DFT-r2SCAN predicts that Ag5O(SO4)2 in I4mm, no. 107 has a largest local moment of 0.39 μB, a saturation magnetic polarisation J_s of 0.05 T, a spin polarization ratio at the Fermi energy (absolute value) of 100 % and a ferromagnetic stabilization energy relative to the lowest competing magnetic order of 6 meV per magnetic atom.

DFT-r2SCAN gives spinel CuV2S4 a largest local moment of 1.47 μB, a saturation magnetic polarisation J_s of 0.29 T, a spin polarization ratio at the Fermi energy (absolute value) of 99 % and a ferromagnetic stabilization energy relative to the lowest competing magnetic order of 13 meV per magnetic atom.

r²SCAN+U gives LiWF4 in Cmmm (remark: the magnetic order is undecided) a largest local moment of 1.48 μB, a saturation magnetic polarisation J_s of 0.48 T and a ferromagnetic stabilization energy relative to the lowest competing magnetic order of 0.0 meV per magnetic atom.

DFT-r2SCAN gives BaFe4S5 in C2/m, no. 12 a largest local moment of 3.16 μB, a saturation magnetic polarisation J_s of 0.00 T and a ferromagnetic stabilization energy relative to the lowest competing magnetic order of -167.6 meV per magnetic atom.

r²SCAN+rVV10 predicts that NiFe2S2 in C2, no. 5 has a largest local moment of 2.94 μB, a saturation magnetic polarisation J_s of 0.00 T, a spin polarization ratio at the Fermi energy (absolute value) of 0.0 % and a ferromagnetic stabilization energy relative to the lowest competing magnetic order of -105 meV per magnetic atom.

r²SCAN+U predicts that Au3Mo2F20 in P4/m, no. 83 has a largest local moment of 0.49 μB, a saturation magnetic polarisation J_s of 0.00 T and a ferromagnetic stabilization energy relative to the lowest competing magnetic order of -32.1 meV per magnetic atom.

r²SCAN+U gives chromium ferrite (Fe2CrO4) in Cmc21, no. 36 a largest local moment of 3.84 μB, a saturation magnetic polarisation J_s of 0.34 T and a ferromagnetic stabilization energy relative to the lowest competing magnetic order of -45 meV per magnetic atom. As measured, Fe2CrO4 (spinel, Fd-3m) has a saturation moment per atom of 0.343 μB (4 K).

r²SCAN+rVV10 gives Li3NiMn4O8 in R-3m, no. 166 a largest local moment of 4.01 μB, a saturation magnetic polarisation J_s of 0.71 T and a ferromagnetic stabilization energy relative to the lowest competing magnetic order of -102.1 meV per magnetic atom.